Simulation summary

| Formula | Case | Method | A_iso(¹³C) [MHz] | Dipolar part of the ¹³C hyperfine interaction, (A∥ − A_iso)/2 [MHz] | Spin-up minus spin-down electron count in the atom's Voronoi cell [electrons] |
|---|---|---|---|---|---|
| beta-SiC | Si-site Mg (MgSi), 3C polytype, charge +1, spin 3/2, about Td symmetry, nucleus: C with 4 Si at 1.88 to 1.89 Å, 5.97 Å from the atom with the most spin, mean of 12 alike | DD-PBE0 on HSE06 geometries | 0.46 | 0.45 | 0.011 |